With HSE06 hybrid DFT, we obtain for the (Si_Hf–V_Hf) defect complex in m-hafnium(IV) oxide (remark: the host may rearrange around Si_Hf–v_Hf(0); Si_Hf–v_Hf can rearrange into a lower defect; v_Hf(+1) can rearrange into a lower defect; the host may rearrange around v_Hf(+1); a lower state of v_Hf(+1) may be missing) an E_bind (energy cost of separating the pair) for Fermi level at the host's own trapped hole's level of -0.21 eV.